crystal	case	functional	remark	energy change from the bare film (per H2O taken up, negative if favorable) [eV]
a free-standing (001) film of 4 cation layers cut from tetragonal (P42/nmc) Hf0.5Zr0.5O2	indexed on a 3.6 × 3.6 × 5.2 Å cell, Hf and Zr in alternate planes, with 2 H2O taken up on each face per 26 Å² cell	HSE06 on r2SCAN+rVV10 geometries	the same calculation in r2SCAN+rVV10 missed its lab check; the bare film is only metastable; it may have no barrier to the lower form; only metastable	-0.931